First-principles data

Within PBEsol, HP-clinoenstatite magnesium metasilicate (under biaxial strain of -2.25% in the (001) plane, other dimensions fixed) is found to have a strain-induced change in total energy of 9.628 meV/atom and an avg. in-plane stress (+ = tension) of -7.196 GPa.
Cd6S2Se3Te (P3m1) was studied in PBEsol, where its computed electronic band gap equals 0.0 eV.
RuSi3Sr (I4mm) was studied in r²SCAN, where its DOS within ~0.2 eV of EF equals 0.428 states/eV per atom, its unscreened plasma energy averaged over polarisation directions equals 4.370 eV, its ωp (basal plane) equals 4.597 eV, its ωp ∥ c equals 3.878 eV, its orientationally averaged ρλ figure of merit equals 15.47 10⁻¹⁶ Ω m² and its ρ0λ within the basal plane equals 13.84 10⁻¹⁶ Ω m².
GeLiNaSe4Zn (Pc) was studied in PBEsol, where its average electron effective mass equals 0.27 m₀.
GeCu2O4 (C2/c) (+2.4% uniaxial strain along [100], other dimensions held) was studied in PBEsol+DMFT, where its highest long-lived on-site d-electron moment in the paramagnetic (PM) phase equals 0.863 μB and its largest instantaneous d-electron local moment equals 0.943 μB.
As4Cu2Mg2Sr3 (P-3m1) was studied in PBEsol, where its minimum optical phonon frequency ω_min at the Γ point (imaginary modes negative) equals 57.59 1/cm.
Al2B3N5 (R3m) was studied in SCAN0, where its computed electronic band gap equals 5.2 eV.
GaInP6Y4 (Cm) was studied in r²SCAN (remark: doubtful: the gap is so narrow that the bands may be crossed or inverted), where its computed electronic band gap equals 0.1 eV.
Al3BP4 (R3m) was studied in PBEsol, where its computed electronic band gap equals 1.0 eV.
CrFe4 (I4/mmm) was studied in rVV10 (remark: doubtful), where its DOS within ~0.2 eV of EF equals 0.929 states/eV per atom, its spin polarisation of the electronic states near the Fermi level equals 25.13 % and its largest on-site spin moment equals 2.385 μB.
Within LDA, pyrite-type ruthenium dioxide is found to have a DOS within ~0.4 eV of EF of 0.513 states/eV per atom.
Within SevenNet-0 (machine-learned potential), CuAgGaBO4 (I-4) (remark: doubtful: the cell and its end members may not have kept one structure) is found to have an E_mix (ref. Ag2GaBO4 and Cu2GaBO4, both I-4) of 3.924 meV/atom.
Within PBEsol, GaAl3N4 (P-43m) (-0.75% biaxial strain in the (111) plane) is found to have a cell volume per atom of 11 A^3/atom.
HgK2Se4Si (I-42m) (+1.2% uniaxial strain parallel to [001]) was studied in M11, where its computed electronic band gap equals 6.9 eV.
Ga2Na2OSe3 (C2) was studied in HSE06, where its minimum optical phonon frequency ω_min at the Γ point (imaginary modes negative) equals 63.56 1/cm.
AuC2Rb (P4_2/mmc) was studied in MS1, where its E_f equals 0.2 eV/atom.
Within PBEsol, AgCl6Cs2Rh (P-3m1) is found to have a cell volume per atom of 29 A^3/atom.
Within HISS, Sr2MgCdAl8 (Immm) is found to have a DOS within ~0.4 eV of EF of 0.361 states/eV per atom and an E_mix (ref. SrMgAl4 and SrCdAl4, both P6/mmm) of 0.559 meV/atom.
Within PET-OMat-S (machine-learned potential), CuMoNi2 (I4/mmm) is found to have a minimum optical phonon frequency ω_min at the Γ point (imaginary modes negative) of 167.6 1/cm.
Within CHGNet 0.3.0+D3(BJ) (machine-learned potential), alpha-BaHfO8P2 is found to have a cell volume per atom of 15 A^3/atom.
Ag2LiSb (P6_3/mmc) was studied in r²SCAN, where its D_calc equals 7.041 g cm⁻³, its mean NN distance equals 2.757 Å, its a-axis length equals 4.732 Å, its unit cell dimension c equals 8.377 Å and its average distance between Ag and its 11 nearest neighbours equals 3.018 Å.
Within PET-MAD-S 1.6 (machine-learned potential), As2NaTa (I-42d) is found to have an E_f of -0.2 eV/atom.
Within rVV10, Zr3S3Se2Te (Cm) (+0.75% biaxial strain in the (001) plane) is found to have a strain-induced change in total energy of 0.878 meV/atom and an avg. in-plane stress (+ = tension) of 0.841 GPa.
Within LDA, As2BiCsZn4 (P4/mmm) (at a pressure of 2 GPa) (remark: without LO-TO splitting) is found to have a highest Γ-point phonon frequency of 224 1/cm.